Simulation summary

formula; symmetry; system; functional; remark; result
Ar–Br pair (neutral atoms, isolated); -; lowest-energy state found, with respect to the isolated atoms; scalar-relativistic MP2; not checked against measurements; "interaction energy (1.5 Å apart) 18.82 eV; interaction energy (1.6 Å apart) 13.57 eV; interaction energy (1.8 Å apart) 6.890 eV; interaction energy (2 Å apart) 3.421 eV; interaction energy (2.2 Å apart) 1.655 eV; interaction energy (2.4 Å apart) 0.775 eV"
an O vacancy near the interface of SiO2 on the polar faces of 4H-SiC; -; 4.0 Å into the amorphous SiO2 from interface 1, the Si face, (0001), of 4H-SiC against SiO2, at a site bonded to 2 Si; HISS; "one site in one model; shallow levels aren't counted"; "stable charge with the Fermi level at the VBM of 4H-SiC 1 e; stable charge with the Fermi level at the CBM of 4H-SiC 0.00 e"
adsorbed RuHOF3 on Ru(0001); -; -; rev-vdW-DF2; -; "shortest bond from adsorbate Ru to surface Ru 2.45 Å; shortest bond from adsorbate F to surface Ru 2.05 Å; shortest bond from adsorbate H to surface Ru 1.88 Å; shortest bond from adsorbate O to surface Ru 2.02 Å; longest Ru-F bond length within the adsorbate 2.38 Å; Ru-H bond length within the adsorbate 1.67 Å"
adsorbed BNB on Mo(321); -; -; rev-vdW-DF2; -; "shortest bond from adsorbate B to surface Mo 2.19 Å; shortest bond from adsorbate N to surface Mo 2.17 Å; longest B-N bond length within the adsorbate 1.50 Å"
gas-phase dissociation SnMe3Cl → SnMe3 + Cl; -; -; CCSD(T)//ωB97X-D3(BJ); not checked against measurements; bond dissociation energy at 0 K 4.27 eV
an adlayer of atomic H on Si-terminated MnP-type RhSi(011) (axes b < a < c); -; 1.58 nm² cell; RPBE//rev-vdW-DF2; not checked against measurements; "mean formation energy per adsorbate (0.6 per nm², against H2(g)) -0.22 eV; mean formation energy per adsorbate (7.6 per nm², against H2(g)) -0.20 eV; mean formation energy per adsorbate (10.1 per nm², against H2(g)) -0.21 eV; mean formation energy per adsorbate (12.6 per nm², against H2(g)) -0.11 eV; mean formation energy per adsorbate (15.2 per nm², against H2(g)) -0.05 eV; mean formation energy per adsorbate (17.7 per nm², against H2(g)) -0.02 eV"
ZnO; -; oxygen divacancy, most stable configuration of each charge state; DD-r2SCAN; not checked against measurements; "relaxation volume (charge +2, Fermi level at the valence band top) 5.7 Å³; relaxation volume (charge +2, Fermi level at the conduction band bottom) 10.6 Å³; slope of the formation energy with tensile biaxial strain in the (001) plane (charge +2, Fermi level at the valence band top) -107 meV/%; slope of the formation energy with tensile strain under uniaxial stress along [100] (charge +2, Fermi level at the valence band top, minimum over orientations) -44 meV/%; slope of the formation energy with tensile strain under uniaxial stress along [100] (charge +2, Fermi level at the valence band top, maximum over orientations) -8 meV/%"
Cu (fcc) sigma-9 (221)[1-10] symmetric tilt boundary containing Ni; -; 0.77 nm² per solute atom; r²SCAN; only its sign was checked against measurements; "Rice-Wang change in the work of separation per solute atom (negative if embrittling) (solute at its most stable site on either fracture surface) 0.03 eV; change in the work of separation per area (solute at its most stable site on either fracture surface) 0.01 J/m²"
2×2-reconstructed GaN(0001) surface with N adatoms and H coverage; -; neutral In atom on Ga's site, slab model with a 1.05 nm² lateral cell; RPBE//r2SCAN+rVV10; r2SCAN+rVV10 missed its lab check; "segregation energy from the fifth atomic layer to the top atomic layer (a covered site) (negative if favourable) -0.23 eV; segregation energy from the fifth atomic layer to the top atomic layer (a site that bears an adatom) (negative if favourable) -0.61 eV; segregation energy from the fifth atomic layer to the third atomic layer (negative if favourable) -0.66 eV"
interfacial C at coincident Ru(0001)/3C-SiC(111) (Si-terminated); -; most stable site, solute coverage 1 atom per 0.76 nm², 4:3 coincidence cell, 30° rotation, SiC strained 1.4% and 1.4%; r²SCAN; an idealized interface, with no sites tried inside the SiC; "shortest C-Ru distance from the solute 1.95 Å; Bader charge of the C solute -0.87 e; Voronoi volume of the C solute 8.4 Å³"
the gas-phase dissociation GeH2I2 → GeHI2 + H; -; -; CCSD(T)//ωB97X-D3(BJ); not checked against measurements; bond dissociation energy at 0 K 3.27 eV
TiN(111), with a full layer of NH in the places of the next N; -; reaction N-H* + InMe3 → N-InMe2* + CH4 (first ligand exchange), slab model with a 0.93 nm² lateral cell; r2SCAN+rVV10; not checked against measurements; "adsorption energy before reaction (negative if bound) -0.74 eV; reaction energy (from the separated reactants to the separated products) -1.37 eV; reaction energy (from the separated reactants to the adsorbed products, before desorption) -1.58 eV; desorption energy of the gaseous product 0.20 eV"
amorphous In2O3 capped with amorphous HfO2; -; "added F atom (bonded to 1 Hf at 2.09 Å and 2 In at 2.29 to 2.31 Å; 0.3 Å into the amorphous In2O3 from the interface) at an O vacancy with added 2 F (charge 0; 0.8 Å into the amorphous In2O3 from the interface) in a stack"; r2SCAN ΔSCF on HSE06 geometries; "atoms' shifts narrowly missed their lab check; one small model of the interface"; core-level F 1s binding energy (from the valence band maximum of amorphous In2O3, calibrated to one measured line) 682.93 eV
fifth transition state in the aqueous cleavage of the Si-N bond of SiF3-N(SiH3)2 (a cluster model of silicon nitride) by H2PO4⁻; -; "3 further explicit waters, etchant at 1 mol/L, associative path; at this point: H transfer"; ωB97M-V/SMD//B3LYP-D4; the vibrations don't confirm a saddle; "Si-N Wiberg bond order (bond to the leaving group) 0.43; intrinsic atomic orbital charge on the central Si 1.93 e; intrinsic atomic orbital charge on the leaving N -1.10 e"
Si; -; complex formed by Al on a lattice site and Au on a lattice site, N↑ − N↓ equivalent to 1 μB at q = +1 and 2 μB at q = 0; r²SCAN; "the spin is unsure; depends on the cell's size; such energies were too low in their lab check"; "vertical emission energy if radiative (electron capture at charge +1) 0.68 eV; vertical photoionization energy (electron release from charge 0) 0.73 eV; vertical photoionization energy (hole release from charge +1) 0.09 eV"
amorphous InGaZnO4 (cooled at 3 K/ps); -; "O atom (bonded to 1 In, 1 Ga and 1 Zn; 3.36 Å from the defect) at an O vacancy (charge 0; the missing O was bonded to 2 In and 1 Ga; nearest metals Ga at 1.5 Å, In at 1.8 Å, In at 2.4 Å, Zn at 3.2 Å and Zn at 3.2 Å)"; LAK on r2SCAN geometries; "such values missed their lab check; a learned potential made the glass"; quadrupole coupling C_Q of ¹⁷O 4.79 MHz
Na3B20; Cmmm, no. 65; structure optimized with r2SCAN, axes chosen so that b > a > c; LAK + Boltzmann transport with a constant mean free path; "the same calculation in r2SCAN missed its lab check; a component's sign depends on the scattering that is assumed; so anisotropic that a polycrystal's value can lie far from the mean"; "ordinary weak-field Hall coefficient at 295 K (negative if electron-like) (field along a) 35.1 ×10⁻¹⁰ m³/C; ordinary weak-field Hall coefficient at 295 K (negative if electron-like) (field along b) 9.73 ×10⁻¹⁰ m³/C; ordinary weak-field Hall coefficient at 295 K (negative if electron-like) (field along c) -1.36 ×10⁻¹⁰ m³/C; ordinary weak-field Hall coefficient at 295 K (negative if electron-like) (averaged over directions) 14.5 ×10⁻¹⁰ m³/C"
methylated a-SiO2 (SiOCH model) with 2.8 Si-CH3 and 1.4 OH per nm²; -; bis(acetylacetonato)dicarbonylruthenium adsorbed, 1.45 nm² of surface per supercell; transition-state theory on ωB97M-V//r2SCAN+rVV10; "not checked against measurements; one patch of a glass that a learned potential made; the slab may have a lower form"; "Arrhenius activation energy of molecular desorption (250 °C) 1.07 eV; log10 of the rate constant of molecular desorption in s⁻¹ (150 °C) 7.0; log10 of the rate constant of molecular desorption in s⁻¹ (250 °C) 9.4; log10 of the rate constant of molecular desorption in s⁻¹ (350 °C) 11.1; log10 of the rate constant of molecular desorption in s⁻¹ (450 °C) 12.2"
gaseous Mg(thd); -; name: (2,2,6,6-tetramethyl-3,5-heptanedionato)magnesium; binary-encounter-Bethe (BEB) theory on Hartree-Fock orbitals with an ωB97M-V threshold; not checked against measurements; "total electron-impact ionization cross section at 50 eV 29.1 Å²; total electron-impact ionization cross section at 70 eV 31.0 Å²; total electron-impact ionization cross section at 100 eV 30.4 Å²; total electron-impact ionization cross section at 200 eV 24.3 Å²; total electron-impact ionization cross section at 500 eV 14.3 Å²; total electron-impact ionization cross section at 1000 eV 8.71 Å²"
As in place of one Ni atom 0.3 Å below the Ni/Si-terminated NiSi(111) surface; -; axes b < a < c, As relaxes off the site; rev-vdW-DF2; "this method missed its lab check on pure metals; reference state: metastable, as a structure with a displaced host atom lies over 1 eV lower"; segregation energy (from the like site 4.0 Å deep, negative if this site is favored) -2.84 eV
the reactant complex of the gas-phase protolysis Ir(CH2CHCH2)(CO)3 + HCOOH → Ir(HCOO)(CO)3 + CH3CHCH2; -; singlet; r2SCAN-D4//ωB97X-D3(BJ); not checked against measurements; enthalpy at 298 K relative to the separated reactants -23.7 kJ/mol
gaseous WF5(OH)⁺; -; doublet, cation of: pentafluoro(hydroxo)tungsten; ωB97X-D3(BJ); -; "shortest W-F distance (center to ligand) 1.776 Å; longest W-F distance (center to ligand) 1.808 Å; W-O distance 2.247 Å; smallest F-W-F angle 88 degrees; largest F-W-F angle 164 degrees; smallest F-W-O angle 78 degrees"
organosilicate glass (SiCOH) in porous form (methyl:Si = 2:3, cell formula Si27C18O45H54); -; reaction Si-O + NH3 → Si-NH2 + H-O of one molecule with one Si-O bond, site selected as typical, Si–O distance 1.62 Å, first shell of 3 O and 1 C for the attacked Si and 2 Si for the leaving O, Si–O–Si = 152°; PBE0-D3(BJ) on r2SCAN+rVV10 geometries; "the same calculation in r2SCAN+rVV10 missed its lab check on reaction energies; the glass is a bond-switching model"; reaction energy (from the free gas and the empty glass, negative if favourable) 0.53 eV
ligand-exchange pathway from ScBr3 + Zn(C2H5)2 to Sc(C2H5)Br2 + Zn(C2H5)Br in the gas phase; -; -; r2SCAN-D4//ωB97X-D3(BJ); not checked against measurements; reaction enthalpy at 298 K 18.8 kJ/mol